Calculated properties

rhombohedral InGeTe₂ (R3̄m, rhombohedral) by PBEsol => density of states within about 0.2 eV of the Fermi energy 0.405 states/eV per atom, average Fermi velocity 7.609 10⁵ m/s
tetragonal MgCd₂HgSe₄ (I4̄2m, tetragonal) by r2SCAN => lattice parameter a 6.089 Å, unit cell dimension c 12.23 Å
hexagonal La₃Rh₂Ga₃ (P6̄2m, hexagonal) by HSE06 => density of states within about 0.4 eV of the Fermi energy 0.629 states/eV per atom, highest Gamma-point phonon wavenumber of the calculated cell 176.9 cm^-1
Magnéli phase Ti₆O₁₁, substitutional S on the O site (SO) (site 3 of 11), substitution level 1/22 by r2SCAN => lattice parameter a 5.639 Å, unit-cell edge length b 7.317 Å, unit cell dimension c 9.715 Å, ⟨dNN⟩ (dopant site, 3-fold coordination) 2.273 Å, relative change in mean atomic volume 3.674 %
tetragonal ZrPd₆Zn (P4/mmm, tetragonal), neutral Zn vacancy (VZn), 32-atom simulation cell, with respect to the elemental phases by optPBE-vdW (remark: doubtful: it includes the strain energy of another functional's geometry) => formation energy E_f 2.3 eV
tetragonal Fe₂CoPd₃ (P4/mmm, tetragonal) by EAM (force field) => Hill-averaged shear modulus GH 57.72 GPa, VRH Young's modulus 156.5 GPa, single-crystal elastic constant C11 276.6 GPa, single-crystal elastic constant C12 110.2 GPa, single-crystal elastic constant C13 161.4 GPa, single-crystal elastic constant C33 206.9 GPa
tetragonal Ca₂AgGaSe₄ (I4̄2m, tetragonal) by PET-OMat-S (machine-learned potential) => single-crystal elastic constant C44 5.50 GPa, highest Gamma-point phonon wavenumber of the calculated cell 216.1 cm^-1, Hill-averaged Poisson ratio 0.416, vL (polycrystal) 3.492 km s⁻¹, S-wave velocity of the polycrystalline material 1.321 km s⁻¹, ΘD (elastic) 142.5 K
trigonal GeBiTe₃ (P3̄1m, trigonal), substitutional P on the Te site (PTe), substitution level 1/18 by N12 (remark: doubtful: it includes the strain energy of another functional's geometry) => substitutional energy 1.2 eV
monoclinic Y₂IrSi₂ (C2/m, monoclinic) by PBEsol => lowest ω_opt(Γ) (< 0 if imaginary) 85.08 cm^-1
trigonal TaFeTe₂ (P3m1, trigonal) by HSE06+D3(BJ) => net spin moment 0.2 μB per atom
orthorhombic Nb₅Bi (Cmmm, orthorhombic), (100) slab, thickness t = 9.2 Å by PBEsol => work function φ 4.4 eV
monoclinic Mg₂Zn₆S₇Se (Pm, monoclinic), substitutional As on the S site (AsS) (site 1 of 7), substitution level 1/14 by HSE06 (remark: doubtful: the moment doesn't fit the electron count, so bands are partly filled on this k-mesh) => computed largest energy gap near the Fermi level 1.556 eV, computed gap between the highest occupied and lowest unoccupied levels 0.000 eV, net spin magnetisation per cell 0.500 μB, highest spin moment of any atom 0.177 μB